Calculated properties

Ba5Ge2Bi (Fmmm), As substituting for Ge, 1 in 8 by PET-OMat-S (machine-learned potential) => ΔE_sub -1.1 eV
ordered Sn0.5Ge0.5 (P-1), Al substituting for Sn (Al(Sn)) (site 2 of 3), site fraction 1/12 by r²SCAN+SOC (remark: doubtful: it includes the strain energy of another functional's geometry) => ΔE_sub 0.2 eV
ordered GeS1.5Se0.5 (Cm), As substituting for Se (As(Se)), site fraction 1/6 by rVV10 => ΔE_sub 1.2 eV
α-lead dioxide (Pbcn), S substituting for O (S(O)), site fraction 1/16 by HSE06 (remark: doubtful: it includes the strain energy of another functional's geometry) => ΔE_sub 2.5 eV
TaTi3C4 (Cmmm), Hf substituting for Ti (Hf(Ti)) (site 1 of 2), site fraction 1/12 by PBEsol => ΔE_sub 0.2 eV
Y6RhZn5 (C2/m), Ga substituting for Zn (next to 8 Y and 6 Zn), 1 in 15 by r²SCAN+D3(BJ) => ΔE_sub -0.7 eV
ordered Ta0.25Nb0.75As0.5P0.5 (P1), Mo substituting for Nb (Mo(Nb)) (next to 2 As and 4 P), site fraction 1/9 by PBEsol => ΔE_sub 0.9 eV
BaAu2O2 (Fddd), Sr substituting for Ba (Sr(Ba)), site fraction 1/6 by PET-OMat-S (machine-learned potential) => ΔE_sub 0.1 eV